First-principles data

* bare (001) surface of the monoclinic polymorph of HfO2, ordered monolayer of the phosphonic acid C7H9O3P (R-PO(OH)2 → RPO3H* + H*, R = benzyl, H* on a surface anion): r²SCAN+rVV10 on rev-vdW-DF2 geometries (remark: this kind of calculation missed its lab check; at one density or more, includes a rearrangement of the surface; at one density or more, protons moved, so the layer isn't quite the equation's product) surface density that minimises the energy per molecule, of the two values 2.53 and 3.79 2.53 molecules/nm²